With r2SCAN-D4/SMD//B3LYP-D4 with no outer waters, we obtain for the aqueous conversion of [Mn(C2O4)(H2O)4] (octahedral, sextet, ligand bound by 2 carboxyl O) to [Mn(C2O4)(H2O)3] (trigonal bipyramidal, sextet, ligand bound by 2 carboxyl O) (balanced by liquid water; ligand, in any protonation state: oxalate) (remark: not checked against measurements) a standard free energy change ΔG° at 25 °C of 12.8 kJ/mol.
With r2SCAN-D4/SMD//B3LYP-D4 with no outer waters, we obtain for the aqueous conversion of [Cu(C2H3N)(H2O)5]²⁺ (octahedral, doublet, ligand bound by 1 N) to [Cu(C2H3N)(H2O)4]²⁺ (square pyramidal, doublet, ligand bound by 1 N) (balanced by liquid water; ligand, in any protonation state: acetonitrile) (remark: not checked against measurements) a standard free energy change ΔG° at 25 °C of 5.4 kJ/mol.
With PBE0-D3(BJ)/SMD//B3LYP-D4 with no outer waters, we obtain for the aqueous conversion of [CoF6]³⁻ (octahedral, singlet) to [CoF6]³⁻ (octahedral, quintet) (remark: not checked against measurements; a species may have a lower form) a standard free energy change ΔG° at 25 °C of -51.8 kJ/mol.
Calculations on the aqueous conversion of [Ru(CH3N5)2(OH)2(H2O)2]⁺ (octahedral, doublet, ligand bound by 2 ring N, protonated at ring N ×2) to [Ru(CH2N5)(CH3N5)(OH)(H2O)3]⁺ (octahedral, doublet, ligand bound by 2 ring N, protonated at ring N) (balanced by liquid water; ligand, in any protonation state: 5-aminotetrazolate) with ωB97M-V/SMD//B3LYP-D4 with no outer waters (remark: not checked against measurements) yield a standard free energy change ΔG° at 25 °C of 13.1 kJ/mol.